DFT results

Task: estimate the HISS result for Fr<sub>2</sub>Se<sub>3</sub> (space group Cmc2<sub>1</sub>).
Answer: calculated band gap 2.08 eV